Computed values

B33 ZrPd
functional: r2SCAN meta-GGA
G-modulus: 37 GPa
Young modulus: 101 GPa

UWN2 in Pnma, #62
functional: r2SCAN meta-GGA
G-modulus: 130 GPa
Young modulus: 334 GPa